| compound | case | functional | remark | result |
|---|---|---|---|---|
| a-InGaZnO4 (cooling rate 270 K/ps) | Ga atom (bonded to 4 O; to 5 O without the defect; 3.27 Å from the defect) at an O vacancy holding one H (charge -1; as H on metal; the missing O was bonded to 2 In and 2 Zn; nearest metals Zn at 1.8 Å, In at 2.1 Å, Zn at 2.1 Å, In at 2.4 Å and Ga at 3.3 Å) | r2SCAN | such values missed their lab check; a learned potential made the glass; it may ionize in a larger cell; metals trap two of the electrons, and in HSE06 such forms are almost never as stable as charge +1 | quadrupole coupling C_Q of ⁷¹Ga 22.1 MHz; field-gradient asymmetry η 0.48 |
| amorphous Ga2O3 | Ga atom (bonded to 5 O; 3.76 Å from the defect) at interstitial H (charge -1; as H on metal; nearest metals Ga at 1.6 Å, Ga at 2.5 Å, Ga at 2.6 Å, Ga at 2.8 Å and Ga at 3.7 Å) | r2SCAN | such values missed their lab check; a learned potential made the glass; usually not the lowest form at this charge; includes a lasting rearrangement of the glass | quadrupole coupling C_Q of ⁷¹Ga 8.4 MHz; field-gradient asymmetry η 0.59 |
| amorphous InGaZnO_x (In/Ga/Zn molar ratio 1/3/2) | Ga atom (bonded to 4 O; 2.10 Å from the defect) at an O vacancy (charge +2; the missing O was bonded to 2 In, 1 Ga and 1 Zn; nearest metals Ga at 2.1 Å, In at 2.3 Å, Zn at 2.5 Å, In at 2.7 Å and Ga at 3.6 Å) | HSE06 on r2SCAN geometries | such values missed their lab check; a learned potential made the glass; includes a lasting rearrangement of the glass | quadrupole coupling C_Q of ⁷¹Ga 21.8 MHz |